When Ni2AuIn (P4/mmm) is calculated with PET-OMat-S (machine-learned potential), the formation energy is -0.11 eV atom⁻¹.